First-principles data

[transition-state theory on ωB97M-V//r2SCAN+rVV10] a-HfO2 (6.7 OH/nm²), reaction O-[C4H12NSi]* + HfCp(NMe2)3 → O-Hf(C5H5)(NMe2)2* + [C4H12NSi]NMe2 (HfCp(NMe2)3 = (cyclopentadienyl)tris(dimethylamido)hafnium) at a full inhibitor layer of bis(dimethylamino)dimethylsilane (bound by SiMe2(NMe2)2 + H* → SiC4H12N* + C2H7N; 1.7 per nm²), less one molecule per cell,, in-plane cell area 1.19 nm², pressure of the gas 10 Pa (remark: not checked against measurements; from a constrained structure, not a true saddle; one patch of a glass that a learned potential made; with estimated vibrations): log10 of the site-normalised net rate (s⁻¹) at 150 °C, parallel reactions not considered = -15.7, log10 of the site-normalised net rate (s⁻¹) at 250 °C, parallel reactions not considered = -12.0, log10 of the site-normalised net rate (s⁻¹) at 350 °C, parallel reactions not considered = -11.2
[r2SCAN ΔSCF on r2SCAN+rVV10 geometries] α-cristobalite SiO2(101) with 4.9 single silanols per nm², Ta atom (in C10H31N5Ta; bonded to 5 N, and to O of the surface) of reacted Ta(NMe2)5 (turned into C10H31N5Ta (with H from the slab, on O)), coverage 0.61 per nm² (remark: not checked against measurements; other products may be lower; less sure for a transition metal in a compound): core-level Ta 4f7/2 binding-energy shift (relative to Ta bonded to 5 N in gaseous Ta(NMe2)5) = 1.03 eV, initial-state part of the Ta 4f7/2 shift (relative to Ta bonded to 5 N in gaseous Ta(NMe2)5) = 1.65 eV, final-state (screening) part of the Ta 4f7/2 shift (relative to Ta bonded to 5 N in gaseous Ta(NMe2)5) = -0.62 eV
[LAK on r2SCAN geometries] amorphous InGaZnO4, O atom (bonded to 2 Ga and 1 Zn; 3.37 Å from the defect) at an O vacancy (charge +2; the missing O was bonded to 2 In and 1 Zn; nearest metals In at 2.0 Å, In at 2.1 Å, Zn at 2.8 Å, Zn at 3.5 Å and Ga at 3.6 Å) (remark: such values missed their lab check; a learned potential made the glass; includes a lasting rearrangement of the glass): ¹⁷O C_Q = 5.22 MHz
[r2SCAN+rVV10] silicon (100) surface in the 2×1 reconstruction with one hydrogen atom bonded to each dimer atom, O atom (in C10H14IrO4; bonded to C and Ir; one of 4 alike) of the adsorbed product of the step Si-H* + Ir(acac)3 → Si-Ir(acac)2* + Hacac, 0.85 nm⁻² coverage (remark: the product may have lower forms): bonded O–C distance = 1.28 angstrom, bonded O–Ir distance = 2.01 angstrom, perpendicular height above the outermost heavy atom of the adsorbate-free substrate = 2.5 angstrom